First-principles data

[rev-vdW-DF2//r2SCAN+rVV10] methylated amorphous SiO2 (a model of SiOCH), with 2.8 Si-CH3 and 1.4 OH per nm², MoCl5 adsorbed on a full inhibitor layer of acetic acid (bound by AcOH + OH* → C2H3O2* + H2O; 0.7 per nm²), 1.45 nm² cell (remark: not checked against measurements; one patch of a glass that a learned potential made; the slab may have a lower form): molecular adsorption energy (negative if bound) = -0.45 eV